Simulation summary

Ta5Mo4Fe (P4/mmm), dilute Mg solute by DFT (r2SCAN) -> enthalpy of solution of Mg substituting for Ta 1.43 eV, solution energy of Mg on the Ta site at saturation 1.43 eV, relaxation volume of Mg on the Ta site 1.0 Å3